DFT results

Q: What does DFT (r2SCAN) give for MoN₂H (space group P3m1)?
A: The ρ_calc is 5.26 g/cm^3, the cohesive energy (E_coh) is 4.68 eV per atom and the total density of states (TDOS) at E_F is 0.39 per eV per atom.

Task: estimate the DFT (r2SCAN) result for AlTaO4 (space group I41md).
Answer: ρ_calc 7.30 g/cm^3, energy relative to competing phases 42 meV per atom and cohesive energy (E_coh) 6.99 eV per atom
In the lab, AlTaO4 (alumotantite, Pbcn) shows a density of 7.47 g/cm³.